K₂CdTiO₄ [I4̄], +3.38% shear strain between [001] and [110] by DFT-PBEsol (remark: doubtful) => hole mass (harmonic mean over directions) 5.204 m_e
Ti₂NbVO₈F₂ [Cm] by PET-OMAD-S (machine-learned potential) => lowest optical phonon at the zone centre (negative if imaginary) -35.31 cm⁻¹
Mn₃Co₄Sn [P4/mmm] by SevenNet-l3i5 (machine-learned potential) (remark: without LO-TO splitting) => highest zone-center phonon 258 cm⁻¹
cubic potassium hexachlorostannate [Fm3̄m] by GLLB-SC => calculated smallest direct gap 4.664 eV
VPd₇Ge₂ [I4/mmm] by MS-B86bl => density of states within about 0.2 eV of the Fermi level 0.393 states/eV per atom, spin polarisation near the Fermi level 22.47 %, largest spin moment on one atom 1.527 μB
Ba2ScTaO6 [P4/mmm], -0.5% uniaxial strain along [001] by DFT-PBEsol => mean transverse strain 0.097 %
CaRuC [P4/nmm] by TPSS (remark: doubtful: it includes the strain energy of another functional's geometry) => formation energy 0.1 eV per atom
BaCu₂Se₂ [Pnma], -1.5% biaxial strain in the (001) plane by DFT-r2SCAN => longest distance from Ba to its first shell of neighbours 3.641 Å, strain normal to the (001) plane 1.050 %
HfFe₅ [F4̄3m] by WC => density of states within about 0.2 eV of the Fermi level 0.966 states/eV per atom, spin polarisation near the Fermi level -26.77 %, largest spin moment on one atom 2.726 μB
IrPt₂PdSi₄ [Pm], -0.8% uniaxial strain along [001] by r2SCAN+rVV10 => density of states within about 0.2 eV of the Fermi level 0.217 states/eV per atom
Ga₂AlNP₂ [P3m1] by SevenNet-0 (machine-learned potential) => lowest optical phonon at the zone centre (negative if imaginary) 44.49 cm⁻¹
La5Ag4Sn [P4/mmm], +1.12% shear strain between [110] and [001] by DFT-r2SCAN => mean distance to the nearest neighbour 3.293 Å, shortest distance from Sn to its first shell of neighbours 3.365 Å, longest distance from Sn to its first shell of neighbours 4.039 Å
Bi₃Sb₂Se₂ [C2/m] by PET-OMAD-S (machine-learned potential) => formation energy -0.1 eV per atom
HfSn4Se10 [P-3m1], +1.5% biaxial strain in the (0001) plane by rev-vdW-DF2 (remark: doubtful: the gap is so narrow that the bands may be inverted) => hole mass (harmonic mean over directions) 0.489 m_e
Bi₂YS₄Cl [C2/m], at 1 GPa by DFT-r2SCAN => lattice constant a 12.71 Å, lattice constant b 3.962 Å, lattice constant c 8.429 Å, density 5.755 g/cm³, mean distance to the nearest neighbour 2.759 Å, shortest distance from S to its first shell of neighbours 2.679 Å
PbCd₃S₄ [Cc] by DFT-HSE06 => energy relative to the Pm order -4.306 meV/atom
lithium tetraselenophosphate [Pmn2₁] by HISS => calculated band gap 3.3 eV
LuBi₃Mo₄N₁₂ [C2] by DFT-PBEsol => calculated smallest direct gap 1.136 eV
Fe₂Co₇Pt₃ [Cm], -3% biaxial strain in the (001) plane by HSE12s (remark: doubtful: the run may have ended in a false, metastable or unconverged electronic or spin state) => magnetic moment 1.8 μB per atom
YNi₄InAl₂ [R3̄m] by DFT-PBEsol => volume 15 Å³ per atom
MnNiSi [P6₃/mmc], at 3 GPa by DFT-PBEsol => density of states within about 0.2 eV of the Fermi level 0.623 states/eV per atom, spin polarisation near the Fermi level -10.43 %, largest spin moment on one atom 2.212 μB, magnetocrystalline anisotropy (positive for an easy axis) 0.001 meV/atom, magnetocrystalline anisotropy per volume (positive for an easy axis) 0.009 MJ/m³, orbital moment of the most magnetic element 0.011 μB
copper indium telluride [Pmn2₁] by mBEEF (remark: doubtful: the cell isn't fully relaxed) => formation energy -0.3 eV per atom; vs measured: CuInTe2 (I-42d): formation enthalpy = -107.1 kJ/mol
CH₄N₂Se [P2₁2₁2] by optB88-vdW (remark: doubtful) => hole mass (harmonic mean over directions) 1.283 m_e
Mg4ZnSe2Te3 [Cm] by mBEEF => calculated band gap 2.4 eV